Simulation summary

Ge2 W1 (001) surface [I4/mmm, no. 139], 16.4 Å slab / WC / density of electronic states g(E) within roughly 0.2 eV on either side of the Fermi level: 0.615 states/eV per atom
Mg1 Te5 Zn4 [R3m, no. 160] / r²SCAN / conduction-band effective mass: 0.12 m_e
B2 Nb1 O8 Ta1 [I-4m2, no. 119] / PBEsol (remark: doubtful) / conduction-band effective mass: 4.19 m_e
BiSbTe3, neutral Sb-on-Bi antisite in a sheet, 35-atom cell / HSE03 / calculated maximum bandgap in the neighbourhood of the Fermi energy: 0.970 eV / calculated gap between the highest occupied and lowest unoccupied levels: 0.970 eV
AlGa3Se2S2, sheet / PBEsol (remark: doubtful: it includes the strain energy of another functional's geometry) / ΔE_mix vs. isostructural 2D Al2SeS and 2D Ga2SeS: 6.230 meV atom⁻¹
Hf2ZrTiO8 [P2] / PBE / lattice parameter along the a axis: 5.595 Å / b-axis lattice constant: 5.601 Å / c-axis length: 5.922 Å / mass density: 6.330 g/cm^3 / nearest-neighbor distance averaged over all atoms: 2.018 Å / interaxial angle β in the conventional cell: 118.1 °
Mo1 Te4 W1 [C2/m, no. 12], two-dimensional crystal, 1 monolayer / LDA / calculated lowest direct band-gap energy E_dir: 1.103 eV
Hf4ZrSe10 [C2/m] / PET-OMAD-S+D3(BJ) (machine-learned potential) (remark: without LO-TO splitting) / highest Γ-point phonon frequency: 247 cm⁻¹
Ti3 Zr1 [Imm2, no. 44] / PBE / mass density: 5.163 g/cm^3 / nearest-neighbor distance averaged over all atoms: 2.930 Å / lattice parameter along the a axis: 3.037 Å / b-axis lattice constant: 9.568 Å / c-axis length: 5.199 Å / Zr–neighbour distance averaged over the 12 closest atoms: 2.996 Å
Ag2CuAl2 [Immm], (001) surface, 20.4 Å film / PBE / E_vac − EF: 4.17 eV
Au1 Pt3 [Pm-3m, no. 221] / PBE (remark: doubtful) / mixing enthalpy (reference states: Au and Pt, both in space group Fm-3m): 56.57 meV atom⁻¹
Bi1 Sb1 Se2 Te1, two-dimensional crystal / PBE / valence band maximum below the vacuum level: 5.51 eV
Hg2 S3 Se1 Zn2 [P3m1, no. 156] / PBE / elastic tensor component C33: 105.3 GPa / elastic tensor component C44: 18.10 GPa / VRH Poisson's ratio: 0.337 / polycrystalline longitudinal sound velocity: 3.708 km/s / speed of sound (shear waves, polycrystal): 1.839 km/s / θD from elastic constants: 212.2 K
NbW2MoS8 [Pmm2] / r2SCAN+D3(BJ) / density of electronic states g(E) within roughly 0.4 eV on either side of the Fermi level: 0.211 states/eV per atom
Ni3 Pd1 [P4/mmm, no. 123] / EAM (force field) / elastic tensor component C44: 89.03 GPa / VRH Poisson's ratio: 0.328
Ba2YNbO6 [Fm-3m], (110) surface, 12.0 Å film / MACE-MPA-0 (machine-learned potential) / γ_surf: 1.21 J/m2